Simulation summary

HSE06 on r2SCAN geometries gives a Zn atom (bonded to 4 O at 1.85 to 2.15 Å) in amorphous InGaZnO4 of low density (5.24 g/cm³) (defect-free, quenched sample 4) (remark: such values missed their lab check; a learned potential made the glass) a quadrupole coupling C_Q of ⁶⁷Zn of -35.3 MHz.